Simulation summary

MoS2, freestanding sheet, uniaxial ΔL/L_0 = -0.8% along the in-plane direction orthogonal to a shortest lattice vector
functional: non-SCC DFTB+LJ (tight binding)
total energy per atom referenced to zero strain: 0.864 meV atom⁻¹
uniaxial membrane stress (negative in compression): -1.099 N/m

ZnCdHfGeO6 (space group R3), (0001)-plane biaxial strain: +2.25%, cell clamped out of plane
functional: PET-OMat-S (machine-learned potential)
total energy per atom referenced to zero strain: 15.90 meV atom⁻¹
direction-averaged in-plane stress σ_ip (positive for tension): 9.405 GPa

Al2Ga2P3As (space group Pm), +1.6% uniaxial strain along [100], other dimensions held
functional: PET-OMAD-S (machine-learned potential)
total energy per atom referenced to zero strain: 2.564 meV atom⁻¹
tension-positive uniaxial stress: 2.427 GPa

zinc-blende ZnS (space group F-43m), ε_biax = -1.2% in the (001) plane
functional: DFT-PBEsol
total energy per atom referenced to zero strain: 1.821 meV atom⁻¹
direction-averaged in-plane stress σ_ip (positive for tension): -1.163 GPa

Ga2AlSbAs2 (space group Cm), ε_biax = -1% in the (001) plane
functional: PET-MAD-S 1.6 (machine-learned potential)
total energy per atom referenced to zero strain: 1.893 meV atom⁻¹
direction-averaged in-plane stress σ_ip (positive for tension): -1.192 GPa

trigonal Se (space group P3221), ε_biax = +1.2% in the (11-20) plane
functional: r2SCAN+rVV10
total energy per atom referenced to zero strain: 1.282 meV atom⁻¹
direction-averaged in-plane stress σ_ip (positive for tension): 0.686 GPa

cadmoselite (CdSe), +0.75% shear deformation between [11-20] and [1-100]
functional: bond-order (force field)
total energy per atom referenced to zero strain: 0.111 meV atom⁻¹
shear stress: 0.136 GPa

Ga2InN3 (space group P-3m1), -1% uniaxial strain parallel to [11-20]
functional: PET-OMat-S+D3(BJ) (machine-learned potential)
total energy per atom referenced to zero strain: 1.002 meV atom⁻¹
tension-positive uniaxial stress: -3.108 GPa